Simulation summary

zinc-blende ZnO / DFT (r2SCAN) / bulk modulus 150 GPa [measured: ZnO (P63mc): bulk modulus 139.9 GPa (ultrasonics)]
cadmium titanium oxide (R3c, rhombohedral) / DFT (r2SCAN) / bulk modulus 150 GPa [measured: CdTiO3 (perovskite, Pnma): bulk modulus 212 GPa (adiabatic aggregate value)]
PtHfSe2S2 (R-3m) / r²SCAN+D4 / bulk modulus 36 GPa
ThBe2B6 (Immm) / DFT (r2SCAN) / bulk modulus 195 GPa
LiSc2CF3 (P63/mmc) / DFT (r2SCAN) / bulk modulus 88 GPa
O8 Sr1 V2 Zr1 (I4̄, tetragonal) / DFT (r2SCAN) / bulk modulus 151 GPa
Ca1 N2 Ta1 (R3̄m, rhombohedral) / DFT (r2SCAN) / bulk modulus 215 GPa
Ba1 Ca3 Cl6 O1 (P6₃mc, hexagonal) / r²SCAN+rVV10 / bulk modulus 44 GPa